Computed values

| Formula | Space group | Method | Elastic constant C44 [GPa] | Highest zone-centre vibration of the computed cell [cm⁻¹] | Poisson's ratio (Hill average) | Longitudinal speed of sound in a polycrystal [km/s] | Transverse speed of sound in a polycrystal [km/s] | Elastic Debye temperature [K] |
|---|---|---|---|---|---|---|---|---|
| Cs2CdS2O6 | No. 166 | PBEsol | 16.79 | 913.5 | 0.273 | 3.614 | 2.019 | 258.2 |